Calculated properties

## SnF6-pillared Ni(pyrazine)2 framework
r2SCAN-D4 geometry with van der Waals radii results
pore limiting diameter (PLD): 3.03 Å